Q: What does HSE06 give for a sodium atom occupying a tungsten lattice site in Rh₃W [P6₃/mmc] (substitution level 1/6)?
A: The energy of substitution is 2.02 eV.

Task: estimate the HSEsol result for an ultrathin sheet of PdLi₂Br₆ [P3̄1m] (thickness of 3 layers).
Answer: CBM depth below vacuum 5.66 eV